Computed values

Calculations on perovskite SrZrO3 with 1 La and 1 Li both substituting for Sr per 8 formula units (most stable of the arrangements considered, mechanically free, symmetry Pm, pseudocubic a, b, c from shortest to longest) with r²SCAN+rVV10 (remark: this method missed its lab check; the cell is polar, so this may be a frozen ferroelectric's response) yield an a-axis soft-mode frequency of 92 cm^-1, a b-axis soft-mode frequency of 222 cm^-1, a soft phonon frequency for polarization along c of 211 cm^-1, a soft-mode fraction of the ionic dielectric constant along a of 0.21, a b-axis soft-mode contribution normalized to the b-axis ionic dielectric constant of 0.13 and a fraction of the c-axis ionic permittivity due to the soft mode of 0.15. Calculations on the reaction Ru(dmbd)(CO)3* → Ru(CO)3* + dmbd* on Ru(10-15) precovered with 11.8 H per nm² (1.69 nm² cell, dmbd: 2,3-dimethylbutadiene) with rev-vdW-DF2 (remark: DFT didn't follow the whole path) yield a length of the breaking Ru-C bond in the transition state of 2.18 angstrom, a magnitude of the TS imaginary frequency with the slab atoms held fixed of 49 cm^-1, a Bader charge on the adsorbate in the transition state (net) of -1.29 e and a ZPE(TS) − ZPE(reactant state) of -0.03 eV. Calculations on a single Na adatom on bare TaC(100) with transition-state theory on rev-vdW-DF2 with r²SCAN+rVV10's prefactor (remark: the same calculation in r2SCAN+rVV10 missed its lab check on barriers; the program warned about an electronic state; only a scale, as the barrier is under 3 kT) yield a Γ_hop per path in the easiest direction at 250 °C of 1.3e+11 s⁻¹ and a Γ_hop per path in the easiest direction at 400 °C of 2.2e+11 s⁻¹. Calculations on the (Be(Ga)–Li(i)) defect complex in monoclinic Ga2O3 (charge +1, spin 1/2, on the Ga site with 4 O at a mean 1.84 Å, about Cs symmetry, nucleus: O with 1 Be at 1.56 Å and 2 Ga at 1.83 to 1.94 Å, 2.93 Å from the atom with the most spin, mean of 2 alike) with DD-PBE0 on HSE06 geometries yield an isotropic hyperfine interaction with the oxygen-17 nucleus of -3.50 MHz, an A_dip(¹⁷O) (A∥ = A_iso + 2A_dip) of -4.25 MHz, an eQV_zz/h at the ¹⁷O nucleus of 5.18 MHz and a N↑ − N↓ in the atom's Voronoi cell of 0.022 electrons. Calculations on the ligand redistribution TaI5(g) + BCl3(g) → TaClI4(g) + BCl2I(g) with PBE0-D3(BJ)//ωB97X-D3(BJ) (remark: not checked against measurements) yield a TS enthalpy at 298 K relative to separated reactants (singlet pathway, step 1 of 2) of -0.8 kJ mol⁻¹. With r2SCAN, we obtain for the (C(Si)–S(Si)) defect complex in Si (total magnetic moment 1 μB for q = +1 and 0 μB for q = 0) (remark: such barriers missed their lab check, and real ones can be far lower) a classical electron capture barrier at charge +1 from the configuration coordinate diagram of 0.99 eV, a nonradiative electron capture barrier in the Marcus approximation, charge state +1 before capture of 0.74 eV and a Marcus barrier height for hole trapping at the defect with charge 0 of 0.05 eV. Calculations on an O atom (bonded to 1 Ga and 3 Zn; 3.96 Å from the defect) at interstitial H (charge -1; as H on metal; nearest metals Zn at 1.6 Å, Zn at 1.9 Å, Ga at 2.5 Å, Zn at 2.6 Å and Ga at 3.0 Å) in amorphous In-Ga-Zn oxide (In:Ga:Zn = 1:1:2) with r2SCAN (remark: not checked against measurements; a learned potential made the glass; usually not the lowest form at this charge; without the cell's charged background, about 0.2 eV higher per unit of positive charge; with the core hole its sign may differ) yield an O 1s BE shift (initial state only) vs. mean O BE of the defect-free film of 0.04 eV and an O 1s binding energy shift without final-state effects, relative to the same atom in the absence of the defect of -0.11 eV. Calculations on Mg-Ge co-doped h-BN-like GaN (12.5% Mg, 12.5% Ge of cation sites), constrained to be planar (cell and ions relaxed to zero stress, single Ga36Mg6Ge6N48 SQS cell) with HSE06 on r²SCAN+rVV10 geometries (remark: this method missed its lab check) yield a calculated bandgap energy (counting any defect levels) of 2.37 eV. With r²SCAN ΔSCF on r²SCAN+rVV10 geometries, we obtain for a surface Al atom (bonded to F and 3 N; 1.7 Å below the adsorbate-free surface's top heavy atom) beside intact adsorbed GaMe3 on AlN(0001) with a 3:4 ratio of adsorbed F to top-layer Al (areal coverage of 1.00 per square nanometer) (remark: its lab check passed, but had no case like this; the slab has an unscreened polarization field; the slab's own field lowers the top's lines by roughly 0.55 eV against the substrate's; at best metastable, as a reacted form is lower; a bond of the surface opens) an Al 2p3/2 binding energy shift relative to the substrate peak of -0.44 eV and an Al 2p3/2 CLS in the initial-state approximation, relative to the substrate peak of -0.84 eV. With one-shot HSE06 on r²SCAN+rVV10 orbitals and geometries, we obtain for an unsupported 6-cation-layer ZrO2 (101) slab cleaved from the tetragonal P42/nmc phase (indexed on a 3.6 × 3.6 × 5.2 Å cell, with 2 H2O taken up on each face, doped with 1 Si for Zr per 45 Å² cell, dopants in the middle layers) (remark: not checked against measurements) an energy to dissolve Si, consuming low cristobalite and producing monoclinic ZrO2 of 1.274 eV per Si. With r²SCAN+rVV10, we obtain for polar orthorhombic HfO2 (space group Pca2_1) with 6.25% of the cations replaced by Ba and 12.5% by Nb (stress-free, one Hf26Nb4Ba2O64 SQS, homogeneous ferroelectric reversal, oxygen shifting across the cation planes via the Pbcm phase) a mean anion–cation relative displacement of 0.655 angstrom and an effective anion charge averaged over the switching path of -2.07 e. With PBEsol, we obtain for a periodic (111) heterostructure of alternating B1-phase MgO and ZnO layers (period of 1 + 1 cation planes, relaxed to zero stress, R-3m, pseudocubic frame with a ≤ b ≤ c, mechanically clamped single-domain response at 0 K) (remark: not checked against measurements; r2SCAN+rVV10 misses the rise in permittivity seen in real (Be,Mg)O films) an average static dielectric constant of 16.5, a zero-frequency relative permittivity along the layer normal of 14.7, a static dielectric constant along a of 16.5, a static κ along the b axis of 16.5 and a static dielectric constant along c of 16.5. Calculations on a surface O atom (bonded to H and Zr, and to Hf of the adsorbate; 0.3 Å above the adsorbate-free surface's top heavy atom) beside intact adsorbed Hf(NEtMe)4 on surface-hydroxylated m-ZrO2(-111) (4.5 OH_br/nm²) (areal coverage of 0.75 per square nanometer) with r²SCAN ΔSCF on r²SCAN+rVV10 geometries (remark: its lab check passed, but had no case like this; at best metastable, as a reacted form is lower; a bond of the surface opens) yield an E_B(O 1s) (adsorbate-free surface E_vac = 0, calibrated to one experimental line) of 536.18 eV, an O 1s binding energy shift relative to the substrate peak of 1.52 eV, an O 1s CLS in the initial-state approximation, relative to the substrate peak of 0.66 eV and a final-state term of ΔE_B(O 1s) relative to the substrate peak of 0.86 eV. Calculations on a Ru(i) center in TiSi2 (Cmcm) with RPBE on r²SCAN geometries (remark: not checked against measurements) yield a dissolution energy of Ru, referenced to bulk Ru of 0.74 eV. With PBEsol on HSE06 geometries, we obtain for Ti on Hf's site next to Zr on Hf's site in HfO2 (Pca21) (charge -1, spin 1/2, about C1 symmetry, nucleus: O with 1 Ti at 2.03 Å, 1 Hf at 2.11 Å and 1 Zr at 2.11 Å, 2.03 Å from the atom with the most spin) (remark: the electron may be partly the host's own) an isotropic hyperfine interaction with the oxygen-17 nucleus of 5.00 MHz, an A_dip(¹⁷O) (A∥ = A_iso + 2A_dip) of -0.94 MHz, an eQV_zz/h at the ¹⁷O nucleus of 1.60 MHz and a N↑ − N↓ in the atom's Voronoi cell of 0.012 electrons. With PBEsol on r²SCAN geometries, we obtain for an extra Au atom in amorphous SiO2 (mean over cells' lowest sites) (remark: not checked against measurements; a learned potential made the glass; charge or spin leaves the guest in some cells; an electronic state is unsure; inside a band) a transition level ε(+2/+3) measured from the VBM of -1.17 eV. Calculations on an O atom (neighbours Ga at 1.89 Å (which has 4 O), Ga at 1.92 Å (4 O), Ga at 1.94 Å (4 O); 2.19 Å from the defect) at an O vacancy (charge +2; the missing O was bonded to 3 Ga; nearest metals Ga at 1.7 Å, Ga at 1.9 Å, Ga at 2.5 Å, Ga at 3.3 Å and Zn at 3.3 Å) in non-crystalline Ga-Zn oxide of metal composition Ga:Zn = 2:1 with LAK ΔSCF on r²SCAN geometries (remark: not checked against measurements; a learned potential made the glass; includes a lasting rearrangement of the glass; without the cell's charged background, about 0.2 eV higher per unit of positive charge) yield an E_B(O 1s) − ⟨E_B(O 1s, defect-free film)⟩ of 0.72 eV. With r2SCAN, we obtain for Te on As's site next to a vacancy of As in zinc-blende AlAs (F-43m) (in its lowest form at each charge) (remark: not checked against measurements) a lowest principal value of the force dipole tensor at defect charge q = 0 (positive when it dilates the crystal) of -11.2 eV, an intermediate eigenvalue of the elastic dipole tensor in charge state 0 (positive for lattice expansion) of -9.0 eV and an elastic dipole tensor, max. principal value (q = 0, > 0 for expansion) of 3.2 eV. With HSE06-D3(BJ)//r²SCAN+rVV10, we obtain for the etch step (*N)SiF3 + CF4(g) → *N(CF3) + SiF4(g) (CF4 breaking the last Si-N back bond; once the site has reacted with 2 HF) on amorphous Si3N4 with 4.3 F and 4.3 NH per nm² (at the Si that starts bonded to F at 1.57, F at 1.58, F at 1.58 and N at 1.67 Å, whose 1.67 Å bond breaks, 1.16 nm² cell) (remark: not checked against measurements; its edge-sharing tetrahedra may be unusually reactive; one patch of a glass that a learned potential made; one site of one small amorphous model; the surface is metastable, as it has a lower form) a reaction energy from separated reactants to separated products of -0.40 eV, an energy of reaction from infinitely separated reactants to surface-bound products prior to desorption of -0.71 eV and a desorption energy of the gas-phase product of 0.31 eV. Calculations on Hf(NMe2)4 adsorbed on TiN(111), with a full layer of F in the places of the next N (molecular adsorption, coverage 1.08 nm⁻²) with rev-vdW-DF2 (remark: not checked against measurements; an idealized termination) yield an energy of adsorption, negative when adsorption is favorable of -0.59 eV. With r²SCAN+rVV10, we obtain for the etch step (*NH)SiF3 + HCl(g) → *NH2 + SiClF3(g) (HCl breaking the last Si-N back bond) on α-cristobalite SiO2(101) with 4.9 single silanols per nm² (1.63 nm² cell) (remark: the reference surface relaxed to a lower form; the saddle covers only a later part of the step) a Si-Cl distance at the transition state (a bond that the reaction forms) of 2.02 Å, a N-H distance at the transition state (a bond that the reaction forms) of 1.02 Å, a scissile Cl–H bond length in the transition structure of 2.85 angstrom and a scissile Si–N bond length in the transition structure of 2.67 angstrom. Calculations on H_i at the pure edge dislocation, b = (1/2)⟨110⟩, in Au (Fm-3m) (slip vector 1/2⟨110⟩ on (111), line sense along ⟨112⟩, one defect per 10.0 Å of dislocation length) with PBEsol yield a d_NN(H) in the bulk of 1.87 angstrom and a Löwdin charge of H in the bulk of -0.23 e. Calculations on the (Nb(Mo)–O(S)) defect complex in 2H-MoS2 (P63/mmc) (2H structure, lattice parameters fixed at measured values, net charge -1) with r2SCAN (remark: such values missed their lab check, which had only other elements) yield an initial-state S 2p core-level shift ΔE_B with respect to the perfect crystal for the atom at 2.4 Å from the defect centre of -0.75 eV, an initial-state Mo 3d BE shift vs. the perfect crystal (avg. of 2 atoms, 2.4 Å from defect center) of -0.26 eV, an initial-state S 2p BE shift vs. the perfect crystal (avg. of 2 atoms, 2.7 Å from defect center) of -0.74 eV, an initial-state S 2p BE shift vs. the perfect crystal (avg. of 2 atoms, 3.2 Å from defect center) of -0.69 eV, an initial-state Mo 3d BE shift vs. the perfect crystal (avg. of 2 atoms, 3.4 Å from defect center) of -0.48 eV and an initial-state S 2p BE shift vs. the perfect crystal (avg. of 2 atoms, 3.4 Å from defect center) of -0.43 eV. Calculations on the 12 Zn atoms in In-Ga-Zn oxide (amorphous, 2:3:1 metal atomic ratio) (quenched, defect-free, sample ID 6) with HSE06 on r²SCAN geometries (remark: such values missed their lab check; a learned potential made the glass) yield an average magnitude of the ⁶⁷Zn quadrupole coupling constant C_Q over all Zn atoms of 23.7 MHz and a mean absolute value of C_Q (e²qQ/h) for ⁶⁷Zn in the 9 ZnO4 polyhedra of 21.9 MHz.